Simulation summary

| Formula | Symmetry | Method | Result |
|---|---|---|---|
| Nb2WO3(210) | #123 | r²SCAN | surface energy γ 1.90 J m-2 |
| Rb3InAs2 | Ibam | r2SCAN+rVV10 | total magnetic moment per atom 0.00 Bohr magnetons per atom |
| CdSiAs2 | #115 | r2SCAN+rVV10 | atomic volume 23.7 Å³/atom |
| C40 TaGe2 | - | r²SCAN | shear modulus G 116 GPa; Young modulus 282 GPa |